Computed values

Crystal	Space group	Case	Method	Remark	Result
amorphous In-Ga-Zn oxide (In:Ga:Zn = 10:1:1)	-	O atom (bonded to 4 In; 2.77 Å from the defect) at an O vacancy with one H 2.7 Å away (charge -1; as H on metal; the missing O was bonded to 3 In; the metals nearest to the vacant site are Ga at 1.6 Å, In at 2.1 Å, In at 2.1 Å, In at 2.2 Å and In at 3.9 Å)	r2SCAN	not checked against measurements; a learned potential made the glass; it may ionize in a larger cell; metals trap two of the electrons, and in HSE06 such forms are almost never as stable as charge +1; without the cell's charged background, about 0.2 eV higher per unit of positive charge; with the core hole its sign may differ	initial-state O 1s core-level shift (CLS) from the mean O binding energy in the defect-free film 0.07 eV; initial-state ΔBE(O 1s) vs. the same atom without the defect -0.19 eV
reaction Ru(acac)2(CO)2* → Ru(CH3C(O)CHC(CH2)O)(acac)(CO)2* + H* on Ru(10-11)	-	acac: acetylacetonate	harmonic transition-state theory on RPBE//rev-vdW-DF2	close to its periodic image, so may depend on the cell's size	base-10 logarithm of the forward reaction rate constant in s⁻¹ at 200 °C 11.6; base-10 logarithm of the forward reaction rate constant in s⁻¹ at 300 °C 11.8; base-10 logarithm of the forward reaction rate constant in s⁻¹ at 400 °C 11.9; log10 of the reverse rate constant in s⁻¹ at 300 °C, per site at unit coverages -1.8; log10 of the reaction probability per incident gas molecule at 300 °C -7.3
the gas-phase ion-pair formation e⁻ + SeMe(SMe) → SeMe⁻ + SMe⁺ (rearranged) + e⁻	-	-	CCSD(T)//ωB97X-D3(BJ)	not checked against measurements	0 K thermochemical limit for the reaction 8.52 eV
amorphous Ga-Zn-O with Ga:Zn = 1:5	-	O atom (neighbours Zn at 1.94 Å (which has 3 O), Zn at 1.95 Å (4 O), Zn at 1.98 Å (4 O), Zn at 2.02 Å (4 O); 2.9 Å from the defect) at an O vacancy holding one H (charge 0; as H on metal; the missing O was bonded to 1 Ga and 2 Zn; nearest metals Ga at 1.6 Å, Zn at 1.9 Å, Zn at 1.9 Å, Zn at 2.9 Å and Ga at 3.2 Å)	r2SCAN	not checked against measurements; a learned potential made the glass; it may ionize in a larger cell; this form is never the stable one in HSE06	isotropic component of the ¹⁷O hyperfine tensor -55.9 MHz; ¹⁷O hyperfine tensor eigenvalue closest to zero -45.0 MHz; ¹⁷O hyperfine coupling Ayy (intermediate-magnitude principal value) -45.2 MHz; ¹⁷O hyperfine tensor eigenvalue of greatest magnitude -77.7 MHz
unsupported (101) nanosheet comprising 6 cationic layers of t-Hf₀.₅Zr₀.₅O₂ (P42/nmc)	-	indexed on a 3.6 × 3.6 × 5.2 Å cell, Hf and Zr in alternate planes, with 2 H2O taken up on each face, doped with 2 La for Hf and 1 O vacancy per 45 Å² cell, dopants in the middle layers	r²SCAN+rVV10	not checked against measurements; the doped film is only metastable	average ECN of La 7.75; average La bond length 2.442 angstrom; ⟨q_Bader⟩ of La 2.15 e; La–La nearest-neighbour separation 3.84 angstrom; minimum La–oxygen vacancy separation 4.03 angstrom; average change in bond vectors far from the dopants 0.08 angstrom
gaseous Nb(NtBu)F2	-	name: (tert-butylimido)difluoroniobium	binary-encounter-Bethe (BEB) theory on G0W0 levels//ωB97X-D3(BJ)	not checked against measurements	σ_ion (total, electron impact, 70 eV) 20.4 Å²; σ_ion (total, electron impact, 100 eV) 20.3 Å²; σ_ion (total, electron impact, 200 eV) 16.7 Å²; σ_ion (total, electron impact, 500 eV) 10.1 Å²; σ_ion (total, electron impact, 1000 eV) 6.18 Å²
a-In–Ga–Zn–O with cation ratio In:Ga:Zn = 2:3:1	-	Zn atom (bonded to 4 O at 1.96 to 2.03 Å), pristine structure from quench run 3	r²SCAN with semicore states	such values missed their lab check; a learned potential made the glass; the sign means little, as η is near 1	C_Q (e²qQ/h) of ⁶⁷Zn -13.2 MHz
WC	P-6m2	free-standing 1.59 nm diameter [0001] nanowire, 54 atoms per repeat, as W27C27, 300 K, current along the wire	r2SCAN	not checked against measurements; magnetic here, unlike the bulk, perhaps spuriously; functionals differ widely on its moments	ballistic conductance Gb 11.1 G₀; G_ballistic/A 0.431 ×10¹⁵ S/m²; specific ballistic conductance (G/A) divided by its bulk value 1.95; fraction of bulk conductivity at the same constant scattering time 1.26; G↑/(G↑ + G↓) in the ballistic limit (↑ = majority spin) 52 %